Calculated properties

With DFT (r2SCAN), we obtain for NaRuO(SO4) (C2/c) a ρ$_{calc}$ of 4.22 g cm⁻³ and a cohesive energy E$_{c}$ of 4.45 eV/atom.
With DFT (PBEsol), we obtain for MgCoAl (Imma, #74) a modulus of rigidity of 65 GPa and a Young's modulus of 162 GPa.
With DFT (r2SCAN), we obtain for La$_{5}$PbGe$_{2}$O (I4/mcm, #140) a volume per atom of 29.2 Å^3/atom.
With DFT (r2SCAN), we obtain for BaAlSn$_{3}$ (R-3m, #166) a net spin moment of 0.00 Bohr magnetons per atom.
Calculations on Cu$_{2}$RuS$_{3}$ (Pmmn, #59) with r2SCAN+rVV10 yield a volume per atom of 17.6 Å^3/atom.
As measured, OsS2 (Pa-3) has a formation enthalpy of -34.9 kcal/mol (298 K). With r2SCAN+rVV10, we obtain for OsS$_{2}$ (Pnnm, #58) an enthalpy of formation of -0.49 eV/atom.
With HSE06 fit to orders, Monte Carlo, we obtain for CaRu$_{2}$O$_{6}$ (Pnma, #62) (couplings: orders-hse06, transition: Néel, kelvin: 300) (remark: classical, and 509 K with the quantum factor) a T_N (HSE06, fit to magnetic configurations) of 305 K.
With r2SCAN+U, we obtain for Fe6In7GaO21 (P63/m) a largest atom-resolved magnetic moment of 3.88 Bohr magnetons, a spontaneous magnetization of 0.00 T and an energy change from FM to the most stable non-FM ordering of -169 meV per magnetic atom.